Computed values

trigonal YSc3In2N6 (P3m1), +4.5% biaxial strain in the (10-10) plane by PET-OMat-S (machine-learned potential) => strain energy 52.46 meV atom⁻¹, average in-plane stress (σ_xx + σ_yy)/2 (tensile > 0) 13.55 GPa
tetragonal CaMgAu2Sn (I-4m2) by PBEsol (remark: without LO-TO splitting) => highest optical phonon frequency at Γ 250 cm-1
Ga3Al2N4P (Cm) by PET-OMat-S (machine-learned potential) => ΔE_f -0.72 eV per atom
La6Cu3Ni (Amm2), +1% uniaxial strain along [010], other dimensions held by PET-OMAD-S (machine-learned potential) => strain energy 0.555 meV atom⁻¹, σ_uniaxial (tensile > 0) 0.688 GPa